{"compound": "L12 TiRh₃", "method": "r²SCAN", "modulus of rigidity (G) [GPa]": 140, "tensile modulus [GPa]": 354}
{"compound": "Sc2Sn3Br12", "space_group": "P21/m", "method": "r2SCAN+rVV10", "modulus of rigidity (G) [GPa]": 6, "tensile modulus [GPa]": 16}